Computed values

With MGGAC, we obtain for ordered Cs0.5Rb0.5GaO2 [I-4] a calculated band gap of 4.3 eV.